DFT results

Sr2Ca6IrPt (Fm-3m), 193Ir Mössbauer spectrum by DFT (r2SCAN) -> δ_IS (Ir, rel. to Ir metal) 2.57 mm/s, quadrupole splitting ΔE_Q of Ir 0.00 mm/s
WRh₃Ga₂ (P4/mmm, #123) by DFT (r2SCAN) -> calculated electronic band gap E_g with SOC included 0.00 eV